Computed values

formula	symmetry	theory	mean density of states in a window of roughly ±0.2 eV centred on EF [states/eV per atom]
TiSi4C4Sn	No. 8	DFT-PBEsol	0.318